Simulation summary

According to r2SCAN+rVV10, a gain peak (mostly the O-H stretch of OH bonded to Hf and Si) in the infrared difference spectrum (after less before, reacting groups only, field normal to the surface, 20 cm-1 line width) of the step Hf-O-H* + SiH3(NiPr2) → Hf-O-SiH3* + HNiPr2 (earlier: HfCl4 binds at O-H and loses Cl as HCl, then H2O replaces the grafted group's Cl with OH, releasing HCl (three times)) on α-cristobalite SiO2(101) with 4.9 single silanols per nm² (1.6 nm² cell) (remark: not checked against measurements; the product may have lower forms) has an IR intensity gain per cell, expressed as a single line of equal peak height of 1.2 km/mol.
According to r2SCAN+rVV10, a gain peak (mostly the Ge-H stretch of GeH bonded to three Si) in the infrared difference spectrum (after less before, reacting groups only, field normal to the surface, 20 cm-1 line width) of the step AsH3(g) → AsH2* + H* (at the two atoms of one dimer (bare Si and bare Ge)) on bare Si(001)-2×1 (supercell cross-section 2.4 nm²) (remark: not checked against measurements; this method's intensities are noisy on Si and Ge, and weak ones by twofold or more; the product may have lower forms) has an IR intensity gain per cell, expressed as a single line of equal peak height of 20 km/mol.
According to r2SCAN+rVV10, a gain peak (mostly the O-H stretch of hydrogen-bonded OH bonded to two Al and Hf; the lower in wavenumber of 2 such) in the infrared difference spectrum (after less before, reacting groups only, field normal to the surface, 20 cm-1 line width) of the step O-HfCl3* + H2O → O-HfCl2(OH)* + HCl (earlier: HfCl4 binds at O-H and loses Cl as HCl) on hydroxyl-covered (0001) face of alpha-Al2O3 with 15.3 bridged OH groups/nm² (supercell cross-section 1.4 nm²) (remark: not checked against measurements; the product may have lower forms) has an IR intensity gain per cell, expressed as a single line of equal peak height of 1.3 km/mol.
At the r2SCAN+rVV10 level, a gain peak (mostly the rock of CH3 bonded to N) in the infrared difference spectrum (after less before, reacting groups only, field normal to the surface, 20 cm-1 line width) of the step N-H* + Hf(NMe2)4 → N-Hf(NMe2)3* + HNMe2 on β-Si3N4(0001) with 6.0 NH2 and 6.0 NH per nm² (1.5 nm² cell) (remark: not checked against measurements; the product may have lower forms) shows an IR intensity gain per cell, expressed as a single line of equal peak height of 12 km/mol.